{"formula": "Cu2Pd3", "sg": "P4/mmm", "case": "(101) surface plane, 10.8 Å thick layer", "xc": "optB88-vdW", "remark": "doubtful", "density of states within about 0.2 eV of the Fermi level [states/eV per atom]": 0.886}
{"formula": "BaInPdSn2", "sg": "I4mm", "case": "(100) surface plane, 4.8 Å thick layer", "xc": "r2SCAN meta-GGA", "remark": "doubtful", "density of states within about 0.2 eV of the Fermi level [states/eV per atom]": 0.458}
{"formula": "GaIr2W", "sg": "P4/mmm", "case": "(110) surface plane, 10.0 Å thick layer", "xc": "r2SCAN meta-GGA", "remark": "doubtful", "density of states within about 0.2 eV of the Fermi level [states/eV per atom]": 0.578}
{"formula": "LaScTiIr2", "sg": "I-4m2", "case": "(100) surface, 4.3 Å film", "xc": "TM", "density of states within about 0.2 eV of the Fermi level [states/eV per atom]": 0.963}
{"formula": "MoTiV2", "sg": "Fm-3m", "case": "(110) surface plane, 4.3 Å thick layer", "xc": "r2SCAN+SOC", "density of states within about 0.2 eV of the Fermi level [states/eV per atom]": 1.530}
{"formula": "GaGe2Hf3Ir3", "sg": "P-62m", "case": "(10-10) surface plane, 16.9 Å thick layer", "xc": "r2SCAN meta-GGA", "density of states within about 0.2 eV of the Fermi level [states/eV per atom]": 0.435}
{"formula": "MnPd2Ga", "case": "(100) film, about 8 Å thick ({110} on the underlying tetragonal axes), with Cd for the outermost Ga", "xc": "HSE06 hybrid DFT", "remark": "doubtful", "density of states within about 0.2 eV of the Fermi level [states/eV per atom]": 0.306, "spin polarisation near the Fermi level [%]": 2.98}
{"formula": "MoNTa", "sg": "R3m", "case": "(11-20) surface plane, 7.4 Å thick layer", "xc": "HSE06 hybrid DFT", "density of states within about 0.2 eV of the Fermi level [states/eV per atom]": 0.411}
{"formula": "BaCuGa2", "sg": "Cmcm", "case": "(001) surface plane, 3.5 Å thick layer", "xc": "r2SCAN+D3(BJ)-ATM", "density of states within about 0.2 eV of the Fermi level [states/eV per atom]": 0.882}
{"formula": "VMo3", "sg": "Immm", "case": "(010) surface, 10.9 Å film", "xc": "N12", "density of states within about 0.2 eV of the Fermi level [states/eV per atom]": 0.855}
{"formula": "CaGaIrSn", "sg": "Cmc21", "case": "(110) surface plane, 11.8 Å thick layer", "xc": "DFT (PBEsol)", "remark": "doubtful", "density of states within about 0.2 eV of the Fermi level [states/eV per atom]": 0.446}
{"formula": "MgN2Zr", "case": "(001) thin film, thickness ≈ 11 Å, indexed as {11-20} in the underlying hexagonal cell, Cu substituted for the outermost Mg", "xc": "DFT (PBEsol)", "density of states within about 0.2 eV of the Fermi level [states/eV per atom]": 0.059}